Computed values

With the mean of r2SCAN and BEEF-vdW, we obtain for O_ads on (0001)-oriented Re (remark: may be unconverged) a change in work function at 1/4 ML of 0.15 eV.

With HSE06 with spin–orbit coupling, we obtain for Al_Ge at the a-Ni₀.₅₀Ge₀.₅₀/Ge contact (sample 3, plane 1, site 4, neighbours: 2 Ni, 2 Ge) a segregation energy from the bulk of -0.465 eV and a shift of the electron barrier of 0.176 eV.

Calculations on In for Ge in plane 4 (site 3, with 1 Ge and 3 Si as neighbours) at a contact of amorphous Ti0.50(Si,Ge)0.50 on Si0.5Ge0.5, sample 4 with r2SCAN meta-GGA yield a volume added by the dopant of 3.94 Å³, an energy left once the dopant is taken out of 0.00054 eV and a volume change left once the dopant is taken out, in size of 0.46 Å³.

With PET-MAD (a learned potential), we obtain for a Σ9(221) grain boundary in Mo, second form, with its roomy atom taken out, in a 2-fold cell a segregation energy per defect of -0.186 eV, a boundary energy of 2.76 J/m² and an excess volume of 0.380 Å.

With PET-MAD (a learned potential), we obtain for the Si-doped Rh Σ5(310) GB (interstitial site 1) a segregation energy per defect of -1.26 eV, a boundary energy of 0.47 J/m² and an excess volume of 0.724 Å.

With r2SCAN (our DFT code, unrelaxed), we obtain for Se_Si at the a-Ti₀.₅₀Si₀.₅₀/Si contact (sample 3, plane 2, site 1, neighbours: 1 Ti, 4 Si) a segregation energy from the bulk of -0.477 eV and a shift of the electron barrier of -0.00253 eV.

Calculations on the sulfur-decorated Σ5(210) grain boundary of copper (solute in interstice 1, 2-fold supercell) with r2SCAN (CP2K, on a learned potential's structure) yield a specific resistance of 0.651 fΩ m².

Calculations on oxygen adsorbed on Zr(0001) after dosing 1 L O₂ at 400 K with kinetic Monte Carlo on r2SCAN (VASP) yield an oxygen coverage of 0.033 ML.

With r2SCAN (our DFT code), we obtain for O₂/Sc(0001) (θ_O = 1/2 ML) a O2 dissociation barrier of 0.00 eV, a O2 dissociative adsorption energy of -13.6 eV and a work function before O2 arrives of 3.25 eV.

Calculations on oxygen adsorbed on Ru(0001) after dosing 1000 L O₂ at 250 K with PET-MAD (a learned potential) yield an adsorption energy of the last O atoms of -2.10 eV and a mean O adsorption energy of -3.04 eV.

With BEEF-vdW (VASP), we obtain for oxygen adsorbed on Pt(111) after dosing 100 L O₂ at 300 K an adsorption energy of the last O atoms of -0.955 eV and a mean O adsorption energy of -0.95 eV.

Calculations on a single silicon diffusion step across the O–Sn–O unit, with Sn in place of Si(IV), at the SiO₂-on-Si(110) boundary (structural model D, around site 18, 130° and 127° Si–O–Si bridges) with PET-MAD (a learned potential) yield a formation energy relative to the atom in crystalline Si of 1.79 eV and an energy change in the hop of 0.504 eV.

With r2SCAN (our DFT code, four layers), we obtain for oxygen on a monolayer of Ru on Ru on Os(0001) at -2% strain a O adsorption energy at 1/4 ML of -2.93 eV, a O adsorption energy from 1/4 to 1/2 ML of -2.35 eV, a change in work function at 1/4 ML of 0.16 eV and a upright O vibration at 1/4 ML of 504 cm⁻¹.

Calculations on an amorphous Ti₀.₆₂Si₀.₃₈ contact on Si (sample 1) with Sn in place of the Si atom at site 9 in the film (adjacent to 7 Ti and 1 Si) with PET-MAD (a learned potential, unrelaxed) yield a segregation energy from the bulk of 0.388 eV.

With a tunnelling model on r2SCAN (VASP, relaxed), we obtain for the S dopant on the Si site coordinated to 7 Ti and 2 Ge in an amorphous Ti₀.₅₀(Si,Ge)0.50 contact layer on Si₀.₅Ge₀.₅ (site 18 of wide sample 4) a log10 of the contact resistivity in Ω cm² of -9.04.

Calculations on the sulfur atom replacing silicon at film site 5, with 6 titanium and 2 silicon neighbours, in wide sample 4 of an amorphous Ti₀.₅₀Si₀.₅₀ contact to silicon with a tunnelling model on r2SCAN (VASP, relaxed) yield a log10 of the contact resistivity in Ω cm² of -9.33.

With PET-MAD (a learned potential), we obtain for As moving along the O-Si⁴⁺-O linkage at the boundary of SiO₂ with (111)-oriented silicon (structure D, around site 9, 131° and 155° Si-O-Si bridges) a formation energy relative to the atom in crystalline Si of 3.86 eV and an energy change in the hop of 0.795 eV.

Calculations on a Σ17(530) GB in Co with PET-MAD (a learned potential) yield a boundary energy of 1.40 J/m² and an excess volume of 0.218 Å.

Calculations on oxygen adsorbed on a single atomic layer of beryllium on nickel (111) with PET-MAD (a learned potential) yield a O adsorption energy at 1/4 ML of -5.62 eV, a O adsorption energy from 1/4 to 1/2 ML of -5.77 eV, a O adsorption energy from 1/2 to 1 ML of -5.20 eV and a upright O vibration at 1/4 ML of 489 cm⁻¹.

Calculations on O-covered Ti(0001) under a strain of +3% with PET-MAD (a learned potential) yield a O adsorption energy at 1/4 ML of -7.34 eV, a O adsorption energy from 1/4 to 1/2 ML of -7.19 eV, a O adsorption energy from 1/2 to 1 ML of -6.36 eV and a upright O vibration at 1/4 ML of 490 cm⁻¹.

With LDA (SIESTA, on a learned potential's structure, single-ζ), we obtain for a Σ3(112) GB in Ir with P segregated to the small-volume substitutional site a specific resistance of 0.8155 fΩ m².

Calculations on an amorphous Ti₀.₅₀Si₀.₅₀ contact on Si (sample 23) with Sb in place of the Si atom at site 5 in the film (adjacent to 6 Ti and 2 Si) with r2SCAN meta-GGA yield a volume added by the dopant of 5.15 Å³, an energy left once the dopant is taken out of 0.00086 eV and a volume change left once the dopant is taken out, in size of 0.046 Å³.

Calculations on In substituting for Si in plane 5 (site 3, 4 Si neighbors) at the a-Ti₀.₅₀Si₀.₅₀/Si interface, sample 8 with PET-MAD (a learned potential, unrelaxed) yield a segregation energy from the bulk of 0.0553 eV.

With PET-MAD (a learned potential), we obtain for Sb hopping along Si⁰-Si²⁺-O at a Si(111)/SiO2 interface, model A (entry 20: Si-Si 2.39 Å, Si-O-Si 135°) at -7.0% strain a formation energy relative to the atom in crystalline Si of 3.63 eV and an energy change in the hop of -0.313 eV.